hexagonal Hf2P (space group P-62m, #189), biaxial ε_∥ = -1.5%, (0001) plane by MS2 → N(E) within ~0.2 eV of E_F 0.525 states/eV per atom